Ag2CuAl9 (P4/mmm, #123) (biaxially strained by +0.8% in the (001) plane) was studied in EAM (force field), where its strain-induced change in total energy equals 0.701 meV atom⁻¹ and its mean in-plane stress σ∥ (positive = tensile) equals 0.839 GPa.
Within DFT (PBEsol), γ-Ge3N4 (Fd-3m) (+1.5% biaxial strain in the (001) plane) is found to have a strain-induced change in total energy of 5.408 meV atom⁻¹ and a mean in-plane stress σ∥ (positive = tensile) of 5.628 GPa.
TaMoCo3Ni3 (Pm, #6) (biaxially strained by -2.25% in the (001) plane) was studied in DFT (PBE), where its strain-induced change in total energy equals 17.81 meV atom⁻¹ and its mean in-plane stress σ∥ (positive = tensile) equals -10.86 GPa.
Within SevenNet-0 (machine-learned potential), ordered Sc0.8In0.2N (R-3m, #166) (+2.25% shear, axes [0001] and [1-100]) is found to have a strain-induced change in total energy of 1.527 meV atom⁻¹ and a shearing stress of 1.886 GPa.
Within MS2, 4H-Ge (biaxially strained by +2.25% in the (10-10) plane) is found to have a strain-induced change in total energy of 11.22 meV atom⁻¹ and a mean in-plane stress σ∥ (positive = tensile) of 3.297 GPa.
Within CHGNet 0.3.0 (machine-learned potential), a sheet of Mo4Se7S (+2% biaxial strain in its plane) is found to have a strain-induced change in total energy of 9.485 meV atom⁻¹ and an average in-plane stress (tensile positive) of 2.293 N/m.
Cu2Ti3TeP6O24 (R3, #146) (biaxially strained by -3% in the (0001) plane) was studied in DFT (PBEsol) (remark: doubtful: the cell isn't fully relaxed), where its strain-induced change in total energy equals 10.99 meV atom⁻¹ and its mean in-plane stress σ∥ (positive = tensile) equals -3.944 GPa.
Mg2Pb3S4Se (Imm2, #44) (+0.75% shear, axes [001] and [100]) was studied in DFT (PBEsol), where its strain-induced change in total energy equals 0.172 meV atom⁻¹ and its shearing stress equals 0.318 GPa.
ordered PbTe0.25Se0.75 (Pm-3m, #221) (-3.6% uniaxial strain parallel to [111]) was studied in DFT (PBEsol), where its strain-induced change in total energy equals 4.592 meV atom⁻¹ and its applied uniaxial stress (σ > 0 for tension) equals -1.418 GPa.
MgNiFe4O8 (R3m, #160) ((0001) in-plane biaxial strain of -2.4%, no out-of-plane cell relaxation) was studied in rigid-ion Morse (force field) (remark: not the ground state), where its strain-induced change in total energy equals 17.31 meV atom⁻¹ and its mean in-plane stress σ∥ (positive = tensile) equals -12.02 GPa.
ordered Al0.75In0.25As (P-43m, #215) (+0.5% uniaxial strain parallel to [110]) was studied in GFN1-xTB (tight binding), where its strain-induced change in total energy equals 0.081 meV atom⁻¹ and its applied uniaxial stress (σ > 0 for tension) equals 0.255 GPa.
Ta3VO10 (Pm, #6) (biaxially strained by +0.75% in the (100) plane) was studied in PET-MAD-S 1.6 (machine-learned potential), where its strain-induced change in total energy equals 1.855 meV atom⁻¹ and its mean in-plane stress σ∥ (positive = tensile) equals 2.950 GPa.
In2TeS (Fmmm) (-0.5% biaxial strain in the (001) plane) was studied in MACE-MPA-0 (machine-learned potential), where its strain-induced change in total energy equals 0.257 meV atom⁻¹ and its mean in-plane stress σ∥ (positive = tensile) equals -0.267 GPa.
Within DFT-LDA, SrNbSbS6 (P312, #149) (+3% strain along [0001], no Poisson relaxation) is found to have a strain-induced change in total energy of 2.816 meV atom⁻¹ and an applied uniaxial stress (σ > 0 for tension) of 1.213 GPa.
Zn2Ga3AlO8 (R-3m, #166) ((0001) in-plane biaxial strain of +1.5%, no out-of-plane cell relaxation) was studied in MACE-MPA-0 (machine-learned potential), where its strain-induced change in total energy equals 5.905 meV atom⁻¹ and its mean in-plane stress σ∥ (positive = tensile) equals 5.785 GPa.
CaGa2S4 (Cccm) (+0.75% uniaxial strain along [100]) was studied in PET-OMAD-S (machine-learned potential), where its strain-induced change in total energy equals 0.411 meV atom⁻¹ and its applied uniaxial stress (σ > 0 for tension) equals 0.818 GPa.